Simulation summary

compound, symmetry, system, functional, (0001) out-of-plane strain [%]
Pt3Se4S2, R3, -2% biaxial strain in the (0001) plane, PBE+D3(BJ), 3.415
Be2Hf2AlSb, P-6m2, -0.8% biaxial strain in the (0001) plane, LDA, 0.719
Ag₅LiF₆, No. 164, -3% biaxial strain in the (0001) plane, PBE, 2.502
ordered Na₀.₇₅Li₀.₂₅S, No. 164, -2.4% biaxial strain in the (0001) plane, PBEsol, 0.824
GaAlNAs, No. 156, +1% biaxial strain in the (0001) plane, PBEsol, -0.534
YInGa₂O₆, No. 164, -3% biaxial strain in the (0001) plane, PBEsol, 3.251
Cd₂HgZnS₄, No. 156, -1.6% biaxial strain in the (0001) plane, r2SCAN, 1.336
CrTaS₄, No. 187, +3% biaxial strain in the (0001) plane, rev-vdW-DF2, -1.025